First-principles data

* CdNi2TeO6 in R3: r2SCAN+U Te–O nearest-neighbor distance 1.93 angstrom, Ni–O nearest-neighbor distance 2.02 angstrom, Cd–O nearest-neighbor distance 2.18 angstrom
* ThV2Al20 intermetallic in Fd-3m, cubic: r2SCAN meta-GGA imaginary part of the interband dielectric function at 3 eV 20, imaginary part of the interband dielectric function at 5 eV 9.0
* FePd5P in P4/mmm: r2SCAN meta-GGA plasma frequency ωp 2.89 eV, square root of the mean-square Fermi velocity 4.32 ×10⁵ m/s, λ × ρ0 27.7 ×10⁻¹⁶ Ω m², minimum plasma frequency 2.43 eV, plasma frequency along the direction where it is highest 3.09 eV, ρλ product along the best axis 22.8 ×10⁻¹⁶ Ω m²
* SrMgSb2 in P4/nmm, 121Sb Mössbauer spectrum: r2SCAN+rVV10 mean IS (vs. InSb) -0.11 mm/s
* LaNi5Si2 (lanthanum nickel silicide) in Immm, orthorhombic: r2SCAN meta-GGA mean net atomic charge of La from Bader analysis 1.48 e, mean net atomic charge of Ni from Bader analysis -0.38 e, mean net atomic charge of Si from Bader analysis 0.20 e
* YZrGa intermetallic in P4/nmm, tetragonal: r2SCAN meta-GGA real part of the relative permittivity at 633 nm -4.1, ε2 at 633 nm 14
* K2PtC2 (potassium platinum carbide) in P-3m1, trigonal: HSE06 hybrid DFT calculated minimum vertical gap between the valence and conduction bands 1.66 eV, calculated fundamental gap including spin–orbit effects 1.31 eV, calculated smallest direct gap including spin–orbit coupling (SOC) 1.35 eV
* Au2Ga3Al in P-4m2: r2SCAN meta-GGA formation energy from the elements -0.29 eV/atom